Computed values

[transition-state theory on HSE06-D3(BJ)//r2SCAN+rVV10] OH-terminated amorphous SiO2 (4.1 OH nm⁻²), reaction O-H* + Ti(NMe2)4 → O-Ti(NMe2)3* + HNMe2 (Ti(NMe2)4 = tetrakis(dimethylamido)titanium) at a full inhibitor layer of bis(dimethylamino)dimethylsilane (bound by SiMe2(NMe2)2 + H* → SiC4H12N* + C2H7N; 2.1 per nm²), 1.45 nm² cell, gas at 10 Pa (remark: not checked against measurements; an unconfirmed saddle; one patch of a glass that a learned potential made; the slab has a lower form; with estimated vibrations): Arrhenius activation energy for reaction from the adsorbed state (250 °C) = 0.69 eV, log10 of the surface reaction rate constant relative to the adsorbed state, k in s⁻¹, T = 250 °C = 4.6, decadic logarithm of the reverse reaction rate constant, k in s⁻¹, at 250 °C = 11.1, log10 of the reactive sticking coefficient at 250 °C = -7.9